Within PET-OMAD-S (machine-learned potential), Sc replacing Ca (Sc_Ca) (6-fold site) in tetragonal Ca3Cu2 in P4/mbm, no. 127 (1 in 18) is found to have a substitutional energy of 0.2 eV.